crystal & system & theory & remark & harmonic wavenumber [cm-1] & harmonic wavenumber with D in place of H [cm-1] \\
\hline
α-cristobalite SiO2(101) with 4.9 single silanols per nm² & band of the Si-O stretch of OH bonded to Si (the lower in wavenumber of 2 such; one mode per cell) at the reacting site before the step O-Mo(NMe2)3* → O-MoH(NMe2)2* + MeN=CH2 (earlier: Mo(NMe2)4 binds at O-H and loses NMe2 as HNMe2), 1.6 nm² cell & r²SCAN+rVV10 & such values missed their lab check in r2SCAN+rVV10 & 908 & 909 \\